MgGa2S4 (I-4) | r2SCAN meta-GGA | shear modulus G 24.0 GPa | Young's modulus 61.0 GPa | Poisson coefficient 0.27 | density 3.12 g/cm³ | hydrostatic bulk modulus 43.9 GPa | elastic anisotropy index Aᵁ 1.3
HoAgPb (P6$_{3}$mc) | r2SCAN meta-GGA | shear modulus G 38.1 GPa | Young's modulus 97.2 GPa | Poisson coefficient 0.28 | density 10.9 g/cm³ | hydrostatic bulk modulus 71.2 GPa | elastic anisotropy index Aᵁ 0.25
Sc$_{5}$Rh$_{4}$Au (P4/mmm) | r2SCAN meta-GGA | shear modulus G 56.1 GPa | Young's modulus 149 GPa | Poisson coefficient 0.32 | density 8.08 g/cm³ | hydrostatic bulk modulus 142 GPa | elastic anisotropy index Aᵁ 0.06
LaYAu (Amm2) | r2SCAN meta-GGA | shear modulus G 18.5 GPa | Young's modulus 50.0 GPa | Poisson coefficient 0.35 | density 8.11 g/cm³ | hydrostatic bulk modulus 55.4 GPa | elastic anisotropy index Aᵁ 0.61
LaRhP$_{2}$ (R-3m) | r2SCAN meta-GGA | shear modulus G 67.6 GPa | Young's modulus 172 GPa | Poisson coefficient 0.27 | density 6.74 g/cm³ | hydrostatic bulk modulus 126 GPa | elastic anisotropy index Aᵁ 1.5
SrPtZn$_{2}$Sn (Imm2) | r2SCAN meta-GGA | shear modulus G 23.8 GPa | Young's modulus 63.8 GPa | Poisson coefficient 0.34 | density 8.09 g/cm³ | hydrostatic bulk modulus 64.4 GPa | elastic anisotropy index Aᵁ 0.96
SrPdCuZn (R3m) | r2SCAN meta-GGA | shear modulus G 25.2 GPa | Young's modulus 66.0 GPa | Poisson coefficient 0.31 | density 6.26 g/cm³ | hydrostatic bulk modulus 55.4 GPa | elastic anisotropy index Aᵁ 1.2
BaAgZn$_{2}$ (R-3m) | r2SCAN meta-GGA | shear modulus G 11.2 GPa | Young's modulus 30.8 GPa | Poisson coefficient 0.38 | density 6.09 g/cm³ | hydrostatic bulk modulus 41.9 GPa | elastic anisotropy index Aᵁ 11
La$_{2}$OSe$_{2}$ (Ibam) | r2SCAN meta-GGA | shear modulus G 28.9 GPa | Young's modulus 76.7 GPa | Poisson coefficient 0.33 | density 6.12 g/cm³ | hydrostatic bulk modulus 71.4 GPa | elastic anisotropy index Aᵁ 1.0
Hf$_{3}$Ir$_{2}$Au$_{3}$ (P-62m) | r2SCAN meta-GGA | shear modulus G 70.8 GPa | Young's modulus 187 GPa | Poisson coefficient 0.32 | density 17.2 g/cm³ | hydrostatic bulk modulus 176 GPa | elastic anisotropy index Aᵁ 0.03
YPd$_{2}$Ag (P4/mmm) | r2SCAN meta-GGA | shear modulus G 29.5 GPa | Young's modulus 81.7 GPa | Poisson coefficient 0.38 | density 9.50 g/cm³ | hydrostatic bulk modulus 118 GPa | elastic anisotropy index Aᵁ 0.15
RbSm$_{2}$CuS$_{4}$ (Cmcm) | r2SCAN meta-GGA | shear modulus G 32.0 GPa | Young's modulus 80.6 GPa | Poisson coefficient 0.26 | density 4.89 g/cm³ | hydrostatic bulk modulus 55.3 GPa | elastic anisotropy index Aᵁ 0.29